{"compound": "polar orthorhombic (Pca21) Hf0.5Zr0.5O2", "system": "(001) film at +1% biaxial strain, one quasi-random Hf16Zr16O64 cell, lowest unconstrained path found for polarization reversal in 32 formula units", "method": "DFT (PBEsol)", "remark": "not checked against measurements; the path passes a structure below both polar states; the saddle is unconfirmed", "switching barrier [meV per formula unit]": 21.9}
{"compound": "the aqueous cleavage of the Si-N bond of Si(OH)3-NHSiH3 (a cluster model of silicon nitride) by HF with HCl", "system": "3 further explicit waters, etchant at 1 mol/L, its parts already together, associative path", "method": "PBE0-D3(BJ)/SMD//B3LYP-D4", "remark": "this method missed its lab check; ωB97M-V's Si-N barriers are far below those from measured etch rates", "Gibbs energy barrier at 25 °C (largest rise from the reactants or any minimum reached first) [kJ/mol]": 27.1, "log10 of the Eyring rate per bond in s⁻¹ (25 °C, 1 mol/L of preassociated etchant)": 8.0}
{"compound": "bare m-HfO2(-111) surface", "system": "ordered monolayer of the sulfonic acid C4H10O3S (R-SO3H → RSO3* + H*, R = butyl, H* on a surface anion), molecular coverage 4.58 nm⁻², 2 per periodic cell", "method": "optB88-vdW on rev-vdW-DF2 geometries", "remark": "not checked against measurements", "reaction energy per molecule (from the uncoated surface and the gas, negative if favourable) [eV]": -2.84}
{"compound": "gaseous SnMe2Et⁻", "system": "singlet, anion of: ethyldimethyltin", "method": "ωB97X-D3(BJ)", "Hirshfeld charge on the Sn atom [e]": -0.06, "Hirshfeld charge on each methyl ligand [e]": -0.31, "Hirshfeld charge on the ethyl ligand [e]": -0.33}
{"compound": "fluorinated monoclinic ZrO2(-111) surface at a F coverage of 18.0 nm⁻²", "system": "reaction Zr* + 4 F* + 2 PMe3(g) → Zr vacancy + ZrF4(PMe3)2(g) at a top Zr atom (originally bonded to already come out onto the surface, 6.4 Å from its site, and has 6 F), for a reconstructed variant of the surface, lateral cell area 1.33 nm²", "method": "ωB97M-V//r²SCAN+rVV10", "remark": "not checked against measurements; the surface has many rebuilt forms, and lower ones may exist; the surface is metastable, as it has a lower form", "overall reaction energy per atom removed [eV]": 0.96}
{"compound": "gas-phase reaction [Ga(NMe2)]2 → 2 Ga(NMe2)", "method": "CCSD(T)//PBE0-D3(BJ)", "remark": "not checked against measurements", "dissociation enthalpy at 298 K [kJ/mol]": 89.2}
{"compound": "As dangling bond (backed by one As, one Ga and one In) with added Cl near the interface of Al2O3 on As-terminated In0.5Ga0.5As(001)", "system": "interface 1 (Al2O3 on the upper As-terminated In0.5Ga0.5As(001) face), 0.9 Å into the In0.5Ga0.5As", "method": "HISS", "remark": "one site in one model; one charge is only metastable; a lower structure may be missing; the passivant doesn't stay bonded at the defect; the defect moves or rebonds away from this site; a nearby site is lower; a lower state of another sort isn't counted; the same calculation in HSE06 missed its lab check", "transition level above valence band of In0.5Ga0.5As (0/-1) [eV]": -0.02}
{"compound": "the gas-phase dissociative electron attachment e⁻ + NbEtF4 → NbEtF3 + F⁻", "method": "PBE0-D3(BJ)//ωB97X-D3(BJ)", "remark": "not checked against measurements", "thermochemical threshold energy at 0 K [eV]": 2.02}
{"compound": "beta-silicon nitride", "system": "vacancy–hydrogen complex (V_N–H_i), charge -3, spin 1/2, on the N site with 3 Si at a mean 1.74 Å, about Cs symmetry, nucleus: N with 3 Si at 1.68 to 2.06 Å, 2.06 Å from the atom with the most spin", "method": "DD-PBE0 on HSE06 geometries", "isotropic ¹⁴N hyperfine coupling a [MHz]": 38.7, "axial ¹⁴N hyperfine coupling b (A∥ = a + 2b) [MHz]": 1.84, "quadrupole coupling eQVzz/h of ¹⁴N [MHz]": -2.19, "net spin on the atom (in its Voronoi cell) [electrons]": 0.054}
{"compound": "Pt diffusion along the Σ5 (310)[001] symmetric tilt grain boundary in fcc Cu", "method": "DFT (PBEsol)", "remark": "the same calculation in r2SCAN missed its lab check", "migration barrier of the pair of substitutional Pt and a vacancy on Cu sites (along [001]) [eV]": 0.94, "migration barrier of the pair of substitutional Pt and a vacancy on Cu sites (along [1-30]) [eV]": 1.11, "migration barrier of the Pt interstitial or interstitialcy (along [001]) [eV]": 1.11, "migration barrier of the Pt interstitial or interstitialcy (along [1-30]) [eV]": 1.24}
{"compound": "a-InGaZnO4 (cooling rate 3 K/ps)", "system": "O atom (bonded to 2 In and 2 Zn; 3.03 Å from the defect) at interstitial H (charge +1; as a hydroxyl; nearest metals Zn at 2.6 Å, Ga at 2.6 Å, Zn at 2.7 Å, In at 2.8 Å and In at 3.2 Å)", "method": "HSE06 on r²SCAN geometries", "remark": "such values missed their lab check; a learned potential made the glass; includes a lasting rearrangement of the glass", "quadrupole coupling C_Q of ¹⁷O [MHz]": 1.87}
{"compound": "In-substituted Si3Ge (P-4m2, 2.08% of Si atoms replaced, dopant density 7.5×10²⁰ cm⁻³)", "system": "ordered alloy, periodic array of neutral dopants, site beside 2 Si and 2 Ge, at the undoped r2SCAN lattice, site symmetry mm2, no spin-orbit coupling", "method": "LAK on r²SCAN geometries", "remark": "not checked against measurements; another form is close in energy, and other methods may prefer it", "Fermi level below the valence band edge [eV]": 0.222, "Fermi level below the conduction band edge [eV]": 1.018}
{"compound": "hydroxylated m-ZrO2(-111) with 4.5 bridging OH groups per nm²", "system": "reaction O-Zr(C5H5)(NMe2)2* → O-Zr(C5H5)(NMeCH2)* + HNMe2 (hydrogen transfer between ligands; following O-H* + ZrCp(NMe2)3 → O-Zr(C5H5)(NMe2)2* + HNMe2; the grafted Zr is bonded to two O of the surface), surface supercell of 1.33 nm²", "method": "transition-state theory on HSE06-D3(BJ)//r²SCAN+rVV10", "remark": "not checked against measurements; the products lie above the transition state", "log10 of the rate constant of crossing the barrier in s⁻¹ (100 °C)": -14.1, "log10 of the rate constant of crossing the barrier in s⁻¹ (200 °C)": -8.4, "log10 of the rate constant of crossing the barrier in s⁻¹ (300 °C)": -4.6, "log10 of the rate constant of crossing the barrier in s⁻¹ (400 °C)": -2.0}
{"compound": "polar orthorhombic (Pca21) ZrO2 with Gd on 6.25% of the cation sites and compensating vacancies on 1.56% of the O sites", "system": "(111) film at 0% biaxial strain, one quasi-random Zr30Gd2O63 cell, uniform polarization reversal with the polar and spacer layers swapping roles", "method": "r2SCAN meta-GGA", "remark": "the same calculation in r2SCAN+rVV10 missed its lab check; real films switch at far lower fields", "intrinsic coercive field from the path's steepest slope (forward) [MV/cm]": 5.1, "intrinsic coercive field from the path's steepest slope (backward) [MV/cm]": 5.1}
{"compound": "gaseous RuOF2", "system": "p = 10 Pa, p(N2) = 100 Pa", "method": "unimolecular rate theory on r²SCAN-D4//PBE0-D3(BJ)", "remark": "the same calculation in ωB97M-V missed its lab check on main-group rates; the fastest channel needs a change of spin, so may be far slower; a ground state's spin is unsure; spin-orbit coupling is treated only roughly", "log10 of an upper bound on the total one-step unimolecular decomposition rate in s⁻¹ (100 °C)": -47.3, "log10 of an upper bound on the total one-step unimolecular decomposition rate in s⁻¹ (200 °C)": -34.5, "log10 of an upper bound on the total one-step unimolecular decomposition rate in s⁻¹ (300 °C)": -26.3, "log10 of an upper bound on the total one-step unimolecular decomposition rate in s⁻¹ (400 °C)": -20.6}
{"compound": "gaseous SnOCl2⁻", "system": "doublet, anion of: dichlorooxotin", "method": "ωB97X-D3(BJ)", "harmonic wavenumber (mode 1 of 6 in ascending order) [cm-1]": 106, "harmonic wavenumber (mode 2 of 6 in ascending order) [cm-1]": 120, "harmonic wavenumber (mode 3 of 6 in ascending order) [cm-1]": 141, "harmonic wavenumber (mode 4 of 6 in ascending order) [cm-1]": 286, "harmonic wavenumber (mode 5 of 6 in ascending order) [cm-1]": 297, "harmonic wavenumber (mode 6 of 6 in ascending order) [cm-1]": 610}
{"compound": "CuAl", "space_group": "#12", "system": "titanium on the copper site, Cu (2a) site, unit cell with β = 125°", "method": "LAK + defect scattering theory", "remark": "not checked against measurements", "residual resistivity in the dilute limit (averaged over directions) [μΩ cm per at.%]": 26.7}
{"compound": "gas-phase dissociative electron attachment e⁻ + C6H5F → Ph + F⁻", "system": "parent molecule: fluorobenzene", "method": "CCSD(T)//ωB97X-D3(BJ)", "remark": "not checked against measurements", "thermochemical threshold energy at 0 K [eV]": 2.06}
{"compound": "cation-deficient wurtzite ZnO with 4.17% of cation sites vacant to compensate Y on 8.33% of cation sites", "system": "relaxed lattice parameters and positions (zero stress), one Zn42Y4O48 SQS, no configurational averaging", "method": "r²SCAN+rVV10", "volume per cation site [Å³]": 23.67, "c/a ratio": 1.619, "mean internal parameter u": 0.3765}
{"compound": "homogeneous gas reaction in which IrCl3 and Zn(C2H5)2 swap ligands to yield Ir(C2H5)Cl2 and Zn(C2H5)Cl", "method": "ωB97X-D3(BJ)", "remark": "a species has a lower, rearranged form", "Ir-C distance (new bond in the first product) [Å]": 2.02, "Ir-C Mayer bond order (new bond in the first product)": 0.98, "Hirshfeld charge on the Ir in the first product [e]": 0.24}
{"compound": "Sc3Cu4Si4", "space_group": "Immm", "system": "r2SCAN structure, axes a < b < c", "method": "r2SCAN meta-GGA", "mean Fermi velocity [×10⁵ m/s]": 5.78}
{"compound": "SiH2Br2 on Si-terminated NbSi2(10-12)", "method": "detailed balance with unit sticking on r²SCAN+rVV10//rev-vdW-DF2", "remark": "the same calculation in rev-vdW-DF2 missed its lab check on binding energies; some starts fell apart, so it may be short-lived", "log10 of the desorption rate constant in s⁻¹ (200 °C)": 6.1, "log10 of the desorption rate constant in s⁻¹ (300 °C)": 7.9, "log10 of the desorption rate constant in s⁻¹ (400 °C)": 9.2}
{"compound": "titanium trialuminide", "space_group": "#139", "system": "platinum on the aluminum site, most favorable crystallographically distinct site, rich conditions limited only by the pure elements or spontaneous vacancies, no other intermetallics or compounds included", "method": "optB86b-vdW on r²SCAN geometries", "remark": "not checked against measurements", "solution energy (Ti-rich, Pt from bulk Pt) [eV]": -1.32, "solution energy (Al-rich, Pt from bulk Pt) [eV]": -0.79}
{"compound": "appearance of Br⁺ from gaseous SnClBr3 under electron impact (co-products: SnClBr2 + 2 e⁻)", "method": "CCSD(T)//ωB97X-D3(BJ)", "remark": "not checked against measurements", "thermochemical threshold energy at 0 K [eV]": 14.67}